Simulation summary

Formula & System & Functional & Remark & Average bond length at the K sites [Å] & Shortest K–X bond (X = any bonded atom) [Å] & Effective CN of K atoms & max. K displacement from ideal site [Å] & Average bond length at the Nb sites [Å] & Shortest Nb–X bond (X = any bonded atom) [Å] \\
\hline
perovskite compound KNbO$_{3}$ & monoclinic Cm-phase film, (110) orientation, biaxial strain of +2% & r2SCAN+rVV10 & not checked against measurements; functionals give different space groups; one mode may be slightly unstable & 2.849 & 2.757 & 11.7 & 0.13 & 1.963 & 1.871 \\